Simulation summary

BaNiRuGe2 [I-4m2], (100) surface, 6.1 Å film / r2SCAN+rVV10 / electronic density of states near the Fermi level (within about 0.2 eV): 0.463 states/eV per atom
Mg3Ir2CuIn3 [P-62m], (10-10) face, 6.6 Å thick film / PBEsol / work function Φ: 4.09 eV
Ir3Rh [I4/mmm], (100) surface, 9.5 Å film / BLYP (remark: doubtful: it includes the strain energy of another functional's geometry) / surface energy per unit area: 2.25 J m⁻²
rutile IrO2, Te_{Ir} center, 1-in-16 replacement / N12 (remark: doubtful: it includes the strain energy of another functional's geometry) / substitution energy E_sub: 0.39 eV
NiNbO4 [I41md], (1 0 0) face, 9.8 Å thick film / MACE-MPA-0 (machine-learned potential) / surface energy per unit area: 0.53 J m⁻²
NaH3PNO3 [P63], Ag_{Na} center, 1-in-6 replacement / GW (G0W0 from PBEsol) / theoretical largest gap near EF: 6.661 eV / theoretical gap between the highest occupied and lowest unoccupied levels: 6.661 eV
Cs2ScCoBr6 [P-3m1], (10-10) surface, 6.6 Å film / PBEsol / net magnetization: 0.20 μB per atom
Ni5GaSe2 [I4/mmm] / r2SCAN (remark: doubtful: it includes the strain energy of another functional's geometry) / E_form: -0.36 eV atom⁻¹
alpha-Ga2O3 [R-3c], Nb substituting for Ga, 1 in 16 / SCAN+rVV10 (remark: doubtful: it includes the strain energy of another functional's geometry) / substitution energy E_sub: 0.66 eV
Zr4MoIn3 [P4/mmm], Hf_{Zr} center (13-fold site), 1-in-16 replacement / r2SCAN / substitution energy E_sub: 0.02 eV
NbW3 [Fm-3m], (1 1 0) face, 9.0 Å thick film / optB86b-vdW (remark: doubtful: it includes the strain energy of another functional's geometry) / surface energy per unit area: 3.39 J m⁻²
SiS2 [P42/nmc] / TASK / theoretical bandgap: 2.55 eV
ZrTi2Pt3Si3 [P3m1], As_{Si} center (site 1 of 3), 1-in-12 replacement / LDA / theoretical largest gap near EF: 0.998 eV / theoretical gap between the highest occupied and lowest unoccupied levels: 0.000 eV
Cu5Al2Si [I4/mmm], (100) surface, 7.5 Å film / r2SCAN+D4 (remark: doubtful: the cells may differ in a second way, such as a distortion that only some of them made, so their differences needn't come from the stated change) / electronic density of states near the Fermi level (within about 0.2 eV): 0.260 states/eV per atom
MgCd7Se6Te2 [C2], neutral Cd-on-Te antisite, 32-atom cell / r2SCAN / average outward relaxation of the first-neighbor shell around the defect: -0.113 Å / largest displacement of a host atom: 0.875 Å
CuNb2O6 [P-1], Au_{Cu} center, 1-in-4 replacement / r2SCAN (remark: not the ground state) / substitution energy E_sub: 1.90 eV
Ta2WMn [Pmma] / AM05 / electronic density of states near the Fermi level (within about 0.4 eV): 0.557 states/eV per atom
Ni2Au2In [C2/c], Pb_{In} center, 1-in-6 replacement / r2SCAN / lattice parameter a: 7.181 Å / b lattice parameter: 12.68 Å / c lattice constant: 4.401 Å / mean dopant-site bond length (CN = 10): 2.766 Å / relative variation of the volume per atom: 0.930 %
V3Ru [Cmcm], (0 0 1) face, 8.4 Å thick film / r2SCAN+SOC / surface energy per unit area: 3.06 J m⁻²
TaW2MoS8 [P1], V_{S}^{0} center (site 6 of 8), 24-atom cell, μi = μi(pure element) / r2SCAN+SOC (remark: doubtful: it includes the strain energy of another functional's geometry) / ΔEf: 2.86 eV
ZrRu2Sn [Fm-3m], Si substituting for Sn, 1 in 8 / HSE06 / substitution energy E_sub: -0.30 eV
ZrCoNi5Si6 [Cmm2] / PBEsol / enthalpy of mixing ΔH_mix from the P6/mmm end members ZrCo6Si6 and ZrNi6Si6: 2.045 meV atom⁻¹
BaCu [R-3m] / LDA / electronic density of states near the Fermi level (within about 0.4 eV): 0.777 states/eV per atom
CoPt2O6 [P-31m], (10-10) face, 13.2 Å thick film / HISS (remark: doubtful) / CBM depth below vacuum: 4.97 eV